## monoclinic HfO2, boron interstitial (B_i), total magnetization (μB): 1 for q = -2, 0 for q = -3, metastable minimum for q = -2
HSE06 results
remark: one charge is never the lowest (negative U); the host also self-traps holes; such values missed their lab check
photoluminescence linewidth at 0 K for recombination of a valence-band hole with the defect in charge state -3: 0.47 eV

## amorphous InGaZnO4, In atom (neighbours O at 2.11, 2.14, 2.16, 2.20 and 2.27 Å; nearest metal In at 3.22 Å; 4.95 Å from the defect) at an O vacancy (charge +1; the missing O was bonded to 1 In, 1 Ga and 2 Zn; nearest metals Ga at 1.9 Å, Zn at 2.2 Å, Zn at 2.3 Å, In at 2.4 Å and Zn at 3.3 Å)
r²SCAN results
remark: a learned potential made the glass; it may ionize in a larger cell; this form is never the stable one in HSE06
l = 0 component of the spin population in the atom's PAW augmentation sphere: 0.007 electrons
p-electron spin moment of the atom within its PAW sphere: 0.002 electrons
net spin of d character in the atom's projector augmented-wave sphere: 0.000 electrons